First-principles data

Formula; Symmetry; Method; Distance from strontium to the closest atom in its first coordination shell [angstrom]; Distance from strontium to the furthest atom in its first coordination sphere [angstrom]
SrCa₅O₆; No. 12; r2SCAN; 2.494; 2.501
SrMg₃SnN₄; No. 8; HSE06; 2.716; 2.716
Sr₂ZrTiO₆; No. 12; r2SCAN; 2.539; 2.654
Sr3Al2As4; C2/c; r2SCAN; 3.073; 3.998